DFT results

amorphous InGaZnO4 of low density (4.75 g/cm³), O atom (bonded to 1 In and 2 Ga; 3.45 Å from the defect) at an O vacancy (charge +2; the missing O was bonded to 1 In, 1 Ga and 1 Zn; nearest metals In at 2.4 Å, Zn at 2.5 Å, Ga at 3.0 Å, Ga at 3.4 Å and Zn at 3.8 Å) by r²SCAN (remark: not checked against measurements; a learned potential made the glass; includes a lasting rearrangement of the glass; without the cell's charged background, about 0.2 eV higher per unit of positive charge; with the core hole its sign may differ) → initial-state O 1s core-level binding energy shift relative to the O average in the defect-free film 0.57 eV, initial-state O 1s core-level binding energy shift relative to the same atom in the defect-free structure 0.47 eV